Calculated properties

Calculations on W replacing Zn near the interface of an amorphous Al2O3 layer on amorphous InGaZn4O7 (0.0 angstroms inside the Al2O3 (amorphous) from interface 1) with HISS (remark: one site in one model; shallow levels aren't counted) yield an equilibrium trap charge state with E_F at E_v of a-InGaZn4O7 of 4 e and a stable charge q with the Fermi energy at the amorphous InGaZn4O7 conduction-band edge of 2 e.
With TASK, we obtain for an O vacancy with added S near the interface of amorphous HfO2 on amorphous InGaZn4O7 (0.2 Å into the amorphous HfO2 from interface 1) (remark: one site in one model; shallow levels aren't counted; the passivant doesn't stay bonded at the defect; includes a wider rearrangement of the stack; a more oxidized form may be more stable; its depth differs with its charge) an equilibrium trap charge state with E_F at E_v of a-InGaZn4O7 of 6 e.